DFT results

| crystal | space group | functional | result |
|---|---|---|---|
| Ba2Pd4Ga3Si | P-4m2, no. 115 | r²SCAN | unscreened Drude plasma frequency ħω_p 4.21 eV; unscreened plasma energy (minimum over polarisation directions) 2.48 eV; lowest plasmon energy 11.35 eV; localized surface plasmon resonance quality factor −ε_1/ε_2 at 633 nm 0.93; total solar absorptance of an opaque surface 33 %; daylight transmission at 10 nm thickness 38 % |
| BaPdZn2 | R3m | r²SCAN | modulus of the palladium nuclear quadrupole coupling e²Qq/h 178 MHz; highest nuclear quadrupole resonance frequency of palladium 53.5 MHz |